First-principles data

r2SCAN run on InGaZnO4 (space group R3m) with 1% F substitution on the O sublattice (4.9×10²⁰ cm⁻³), crystal with Ga and Zn in separate layers, periodic array of neutral dopants, site beside 1 Ga and 3 Zn, at the undoped r2SCAN lattice, a competing form, moved to the site beside 1 Ga and 3 In, site symmetry 3m (remark: not checked against measurements) finished: energy above the most stable configuration (3m site symmetry) = 0.13 eV, average F nearest-neighbor distance = 2.277 angstrom, shortest bond length around F = 2.205 angstrom, largest distance from F to a nearest neighbor = 2.301 angstrom, distance of F from the ideal lattice position = 0.02 angstrom
HSE06 + transition-state theory with a kT/h prefactor run on a regular Si-O bond near the interface of SiO2 on the polar faces of Al0.25Ga0.75N, 1.6 Å into the amorphous SiO2 from interface 1, the metal face, (0001), of Al0.25Ga0.75N against SiO2, total charge 0, reaction: Si-O + H2O → Si-OH + H-O (remark: one path at one site in one model; the molecule starts bonded to another atom; may include a change elsewhere in the stack; not checked against measurements) finished: log10(k_f/s⁻¹) with zero-point energy correction at 125 °C = -12.1, log10(k_f/s⁻¹) with zero-point energy correction at 400 °C = -1.6
r²SCAN+rVV10 run on bare bixbyite-type Y2O3(111), ligand transfer O* + Hacnac → O-H* + acnac* (acnac = 4-iminopent-2-en-2-olate), which hands acnac to a top Y atom (originally bonded to 5 O), surface unit cell of 1.94 nm² (remark: the ligand ends on another atom) finished: final-state N-Y distance between the intended bonding atoms = 4.47 angstrom, product-state length of the new H-O bond = 0.96 angstrom
DD-RSH-CAM run on HfZrO4 [P-1], Cd on Hf's site, an ordered alloy (remark: this charge state isn't settled) finished: nearest-neighbour Cd–O distance, charge state -2 = 2.17 angstrom, Δr(Cd) from the lattice site, q = -2 = 0.08 angstrom